DFT results

Calculations on Mg2SSe [P4/mmm] (+1.5% uniaxial strain along [110]) with HSE06@PBE yield a calculated energy band gap of 3.07 eV.